Simulation summary

TiAl3-type Pd3In in I4/mmm, (100) surface by r2SCAN+rVV10 -> work function 4.74 eV
zinc-blende Ge0.5Si0.5(1 1 0) surface by r2SCAN+rVV10 -> work function 5.09 eV
hexagonal LiBaPt(10-12) surface in P6_3/mmc by PBE -> work function 2.82 eV
CsLi3Pt6 in P-31m, (0001) surface by r²SCAN -> work function 1.03 eV